When Cd2Pb (Fm-3m) (on the lattice of Mg2Pb) is calculated with GGA-PBEsol, the density of states within about 0.2 eV of the Fermi energy is 0.292 states/eV per atom and the Fermi velocity averaged over the Fermi surface is 10.15 10⁵ m/s. When Cd5Cu (Pmmm) is calculated with GGA-PBEsol, the density of states within about 0.2 eV of the Fermi energy is 0.281 states/eV per atom and the energy difference ΔE with respect to the P4/mmm phase is -7.93 meV/atom. We ran GGA-PBEsol on ordered BaMo0.5W0.5O3 (Fm-3m, #225) and found that its density of states within about 0.2 eV of the Fermi energy is 0.357 states/eV per atom, its spin polarization near E_F is 8.67 % and its largest atomic spin magnetic moment is 0.468 Bohr magnetons. When MoRu2Ni (P4/mmm, #123) (ε_[100] = +0.8%, uniaxial) is calculated with AM05, the density of states within about 0.2 eV of the Fermi energy is 0.682 states/eV per atom, the Fermi velocity averaged over the Fermi surface is 4.510 10⁵ m/s, the E(ε) − E(0) is 0.847 meV/atom and the tension-positive uniaxial stress is 2.647 GPa. When Hf2Al2C3 (C2/m) is calculated with GGA-PBEsol, the density of states within about 0.2 eV of the Fermi energy is 0.287 states/eV per atom. When WP (tungsten monophosphide) (P63/mmc, #194) is calculated with rSCAN, the density of states within about 0.2 eV of the Fermi energy is 0.934 states/eV per atom and the Fermi velocity averaged over the Fermi surface is 4.176 10⁵ m/s. When A15 trivanadium silicide (Pm-3n, #223) (+1.5% axial strain along [111] at fixed cross-section) is calculated with LDA, the density of states within about 0.2 eV of the Fermi energy is 1.533 states/eV per atom. We ran LDA on Ti4AlC2N3 (R3m, #160) and found that its density of states within about 0.2 eV of the Fermi energy is 0.306 states/eV per atom. We ran WC on Mg2Pt4B (Cmmm, #65) (P = 12 GPa) and found that its density of states within about 0.2 eV of the Fermi energy is 0.285 states/eV per atom. When Pd6AuCu (P4/mmm, #123) (ε_[001] = -2.4%, uniaxial) is calculated with HSE06 (remark: doubtful), the density of states within about 0.2 eV of the Fermi energy is 0.753 states/eV per atom. We ran r²SCAN on Au6AgAl2 (Fmmm, #69) and found that its density of states within about 0.2 eV of the Fermi energy is 0.242 states/eV per atom. When HfNbCoSi2 (C2/m, #12) ((010)-plane biaxial strain: +3%) is calculated with MVS, the density of states within about 0.2 eV of the Fermi energy is 0.592 states/eV per atom.